Calculated properties

Q: What does HSE06 give for a F–S defect pair (F_O–S_O) in monoclinic HfO2 (space group P2_1/c) (in its lowest form at each charge) (remark: its two charges lie on unlike sites or axes; not checked against measurements)?
A: The (+1/-1) charge transition level above the VBM at -1.5% hydrostatic volume change is 5.417 eV, the (+1/-1) charge transition level above the VBM at +1.5% hydrostatic volume change is 5.259 eV, the Fermi level above EV at which the stable charge state changes between +1 and -1, with -2% biaxial strain in the (001) plane is 5.223 eV, the Fermi level above EV at which the stable charge state changes between +1 and -1, with +2% biaxial strain in the (001) plane is 5.412 eV, the CTL (+1/-1) referenced to the valence band edge at -1% strain, uniaxial loading along [100] is 5.395 eV and the CTL (+1/-1) referenced to the valence band edge at +1% strain, uniaxial loading along [100] is 5.251 eV.